Crystal & Symmetry & Case & Method & Result \\
\hline
AlBN2 & P-4m2 & at 5 GPa & DFT (r2SCAN) & dilatation ΔV/V -1.741 % \\
Y2ZrO5 & Cmc21, orthorhombic & on the lattice of Bi2ZrO5 & optB86b-vdW & calculated direct gap E_g,dir 3.362 eV \\